Computed values

HSE gives LaAuCuGa [#160] a volume of 21.2 Å³ per atom.

r²SCAN predicts that BaLaPt2Bi2 [P-3m1] has a volume of 29.3 Å³ per atom.

PBEsol+DMFT predicts that SrNiAuCd [#160] has a largest paramagnetic-state d-shell local moment at long times of 0.109 μ_B, a largest unscreened (instantaneous) d-shell local moment of 0.898 μ_B and a quasiparticle mass enhancement of 1.275.

r²SCAN predicts that ZrSiC2 [#160] has a calculated bandgap energy of 1.02 eV.

BEEF-vdW predicts that A15 trichromium silicide has a mean density of states in a window of roughly ±0.4 eV centred on EF of 0.734 states/eV per atom.

GGA-PBEsol gives TaNb2Ga [#123] a lowest zone-centre optic mode frequency (negative when imaginary) of 149.0 cm⁻¹, a phonon-induced electrical resistivity parallel to the basal plane at 300 K of 24.21 μΩ cm, a c-axis ρe-ph at 300 K of 16.98 μΩ cm, a λe-ph of 0.277 and an electronic MFP λe (T = 300 K) of 7.804 nm.

In the lab, unstrained ZrC (Fm-3m) shows a zone-centre TO phonon of 13 THz (zone-centre optical mode, TO and LO not distinguished). HSE gives rock-salt ZrC [Fm-3m] (+1.5% biaxial strain in the (110) plane) (remark: without LO-TO splitting) a highest phonon wavenumber at q = 0 (without LO–TO splitting) of 411 cm⁻¹.

HSE predicts that lithium strontium orthosilicate [#121] has a volume of 11.1 Å³ per atom.

MACE-MPA-0+D3(BJ) (machine-learned potential) gives CsCaCl3 [P4/mbm] (remark: doubtful) a volume of 31.5 Å³ per atom.

GGA-PBEsol gives ordered RhSn1.5Ge0.5 [#42] a bulk modulus of 131 GPa.

WC gives Zr2TiAu [#123] a volume of 19.3 Å³ per atom.

GGA-PBEsol gives Rb2MgGeTe4 [#121] (+1.6% biaxial strain in the (100) plane) an energy difference ΔE with respect to the unstrained lattice of 2.196 meV atom⁻¹ and a mean biaxial stress (tension positive) of 0.632 GPa.

PET-OMat-S+D3(BJ) (machine-learned potential) predicts that TeS2 [P-3m1] (+3% biaxial strain in the (0001) plane) has an energy difference ΔE with respect to the unstrained lattice of 13.23 meV atom⁻¹ and a mean biaxial stress (tension positive) of 2.743 GPa.

SevenNet-l3i5 (machine-learned potential) gives monoclinic aluminum orthoniobate an enthalpy of formation of -2.76 eV per atom.

r²SCAN predicts that Ta2VC2Si [#107] has a mean density of states in a window of roughly ±0.2 eV centred on EF of 0.346 states/eV per atom, a Drude ħω_p (rms average over x, y and z) of 2.967 eV, an unscreened plasma energy in the basal plane of 3.596 eV, an intraband plasma energy for polarisation parallel to the c axis of 0.744 eV, a ⟨ρλ⟩ (orientational average) of 24.89 10⁻¹⁶ Ω m² and an ab-plane ρ × λ of 17.23 10⁻¹⁶ Ω m².

LDA predicts that Ti2PdAu3 [#99] (on the lattice of Zr2PdAu3) has a calculated bandgap energy of 0.00 eV.

GGA-PBEsol predicts that BaSb2Al2O7 [#155] (remark: without LO-TO splitting) has a highest phonon wavenumber at q = 0 (without LO–TO splitting) of 971 cm⁻¹.

r²SCAN predicts that Mg4ScAg3 [#229] has an enthalpy of formation of -0.06 eV per atom.

GGA-PBEsol gives Na4H2O2BrCl [#6] (-2% uniaxial strain along [010]) a lowest zone-centre optic mode frequency (negative when imaginary) of 64.37 cm⁻¹.

GGA-PBEsol gives VCrNi8 [#83] a mean density of states in a window of roughly ±0.2 eV centred on EF of 1.307 states/eV per atom.

PBEsol+U gives Lu2B [Fm-3m] a volume of 19.5 Å³ per atom.

HSE06+D3 predicts that copper(I) dicyanamide [#63] (+2% biaxial strain in the (010) plane) has a calculated direct gap Eg,dir of 4.091 eV, an energy difference ΔE with respect to the unstrained lattice of 0.888 meV atom⁻¹ and a mean biaxial stress (tension positive) of 0.786 GPa.

HSE predicts that SnGe5 [#44] (+3% biaxial strain in the (010) plane) (remark: doubtful) has a calculated direct gap Eg,dir of 0.216 eV.

SCAN predicts that Ta2WSiC4 [#156] (remark: doubtful: it includes the strain energy of another functional's geometry) has an enthalpy of formation of 0.16 eV per atom.

r²SCAN gives CsGaS2 [#5] an enthalpy of formation of -1.25 eV per atom.

GGA-PBEsol predicts that Cs2NaInI4 [#10] (+1% biaxial strain in the (001) plane) (remark: without LO-TO splitting) has a highest phonon wavenumber at q = 0 (without LO–TO splitting) of 107 cm⁻¹.

GGA-PBEsol predicts that Lu2PdAg [#123] has a second-order elastic constant C13 of 80.10 GPa, a second-order elastic constant C33 of 123.1 GPa, a second-order elastic constant C44 of 42.39 GPa, an isotropic Poisson ratio (VRH) of 0.342, a longitudinal sound velocity vl (polycrystalline) of 3.519 km s⁻¹ and a S-wave velocity of the polycrystalline material of 1.724 km s⁻¹.

SevenNet-0 (machine-learned potential) gives ordered HgS0.2Se0.2Te0.6 [#8] a volume of 33.6 Å³ per atom.

GGA-PBEsol gives FrCs3Br4Cl4 [Amm2] a volume of 40.5 Å³ per atom.

GGA-PBEsol gives MgV4AlC2 [#187] a volume of 12.3 Å³ per atom.

MACE-MPA-0 (machine-learned potential) gives BaMn2Sb2 [#139] (remark: not the ground state) a volume of 26.2 Å³ per atom.

r²SCAN gives Sr2Ca2Mg2P2BiSb [#8] a lowest zone-centre optic mode frequency (negative when imaginary) of 48.15 cm⁻¹.